Computed values

When 3C-SiC (F-43m) with Mn on 3.12% of the C sites (1.5×10²¹ cm⁻³) (periodic array of neutral dopants, at the undoped r2SCAN lattice, site symmetry m, no spin-orbit coupling) is calculated with LAK on r2SCAN geometries (remark: not checked against measurements; another form is close in energy, and other methods may prefer it; the valence band edge is ill-defined), the calculated mean energy of the lowest majority-spin impurity band in the gap (above the valence band edge) is 0.07 eV, the calculated bottom of the lowest majority-spin impurity band in the gap (above the valence band edge) is -0.01 eV, the calculated top of the lowest majority-spin impurity band in the gap (above the valence band edge) is 0.20 eV, the filling of the lowest majority-spin impurity band in the gap is 100 %, the share on Mn of the lowest majority-spin impurity band in the gap is 51 % and the share on Mn's neighbors of the lowest majority-spin impurity band in the gap is 10 %.
We ran TASK on r2SCAN geometries on P4̅m2 InAlP2 with O at 6.8×10²⁰ cm⁻³ on 3.12% of P sites (ordered alloy, periodically repeated neutral dopants, lattice constants fixed at the undoped r2SCAN values, no SOC) (remark: not checked against measurements) and found that its calculated mean energy of the lowest majority-spin impurity band in the gap (above the valence band edge) is 0.65 eV, its calculated bottom of the lowest majority-spin impurity band in the gap (above the valence band edge) is 0.53 eV, its calculated top of the lowest majority-spin impurity band in the gap (above the valence band edge) is 0.70 eV, its filling of the lowest majority-spin impurity band in the gap is 100 %, its share on O of the lowest majority-spin impurity band in the gap is 12 % and its share on O's neighbors of the lowest majority-spin impurity band in the gap is 37 %.
We ran TASK on r2SCAN geometries on Re-doped β-Ga2O3 (C2/m, 8.33% of Ga sites substituted, 3.2×10²¹ cm⁻³) (periodically repeated neutral dopants, site with 6 O neighbors, r2SCAN lattice constants of the pristine host, no SOC) (remark: not checked against measurements) and found that its calculated mean energy of the lowest majority-spin impurity band in the gap (above the valence band edge) is 2.94 eV, its calculated bottom of the lowest majority-spin impurity band in the gap (above the valence band edge) is 2.78 eV, its calculated top of the lowest majority-spin impurity band in the gap (above the valence band edge) is 3.10 eV, its filling of the lowest majority-spin impurity band in the gap is 100 %, its share on Re of the lowest majority-spin impurity band in the gap is 77 % and its share on Re's neighbors of the lowest majority-spin impurity band in the gap is 16 %.
We ran HSE06 on r2SCAN geometries on cubic BN (F-43m) with Si/(Si+N) = 6.25% (5.3×10²¹ cm⁻³) (non-SOC calculation, ordered array of charge-neutral dopants, undoped r2SCAN cell parameters, dopant point group -43m) (remark: not checked against measurements; another form is close in energy, and other methods may prefer it; its carriers are neither clearly free nor bound; the valence band edge is ill-defined) and found that its calculated mean energy of the lowest majority-spin impurity band in the gap (above the valence band edge) is 1.21 eV, its calculated bottom of the lowest majority-spin impurity band in the gap (above the valence band edge) is 0.90 eV, its calculated top of the lowest majority-spin impurity band in the gap (above the valence band edge) is 1.90 eV, its filling of the lowest majority-spin impurity band in the gap is 100 %, its share on Si of the lowest majority-spin impurity band in the gap is 27 % and its share on Si's neighbors of the lowest majority-spin impurity band in the gap is 34 %.
When cubic BN (F-43m) with Ge/(Ge+N) = 1.56% (1.3×10²¹ cm⁻³) (non-SOC calculation, ordered array of charge-neutral dopants, undoped r2SCAN cell parameters, dopant point group 3m) is calculated with DFT-r2SCAN (remark: not checked against measurements; another form is close in energy, and other methods may prefer it), the calculated mean energy of the lowest majority-spin impurity band in the gap (above the valence band edge) is 1.42 eV, the calculated bottom of the lowest majority-spin impurity band in the gap (above the valence band edge) is 1.19 eV, the calculated top of the lowest majority-spin impurity band in the gap (above the valence band edge) is 1.75 eV, the filling of the lowest majority-spin impurity band in the gap is 100 %, the share on Ge of the lowest majority-spin impurity band in the gap is 32 % and the share on Ge's neighbors of the lowest majority-spin impurity band in the gap is 28 %.
When Mo-substituted rutile GeO2 (P42/mnm) ([Mo] = 1.5×10²¹ cm⁻³, 4.17% of Ge sites) (periodic dopants in charge state q = 0, undoped lattice parameters from r2SCAN, w/o SOC) is calculated with LAK on r2SCAN geometries (remark: not checked against measurements), the calculated mean energy of the lowest majority-spin impurity band in the gap (above the valence band edge) is 0.91 eV, the calculated bottom of the lowest majority-spin impurity band in the gap (above the valence band edge) is 0.90 eV, the calculated top of the lowest majority-spin impurity band in the gap (above the valence band edge) is 0.92 eV, the filling of the lowest majority-spin impurity band in the gap is 100 %, the share on Mo of the lowest majority-spin impurity band in the gap is 79 % and the share on Mo's neighbors of the lowest majority-spin impurity band in the gap is 7 %.